{"formula": "LiCu3S8", "sg": "#12", "xc": "r2SCAN meta-GGA", "intermediate-to-maximum principal plasma frequency ratio": 0.86, "average interband ε_2 from 800 to 2500 nm": 12.0, "mean absorption cross section per unit volume of a small sphere in water at wavelengths from 700 to 1350 nm [μm² per μm³]": 17.7, "mean absorption cross section per unit volume of a small sphere in water at wavelengths from 400 to 700 nm [μm² per μm³]": 25.2}
{"formula": "K9Ca3Rh4Si4", "sg": "#123", "xc": "r2SCAN meta-GGA", "intermediate-to-maximum principal plasma frequency ratio": 1, "average interband ε_2 from 800 to 2500 nm": 10.6, "mean absorption cross section per unit volume of a small sphere in water at wavelengths from 700 to 1350 nm [μm² per μm³]": 17.1, "mean absorption cross section per unit volume of a small sphere in water at wavelengths from 400 to 700 nm [μm² per μm³]": 58.2}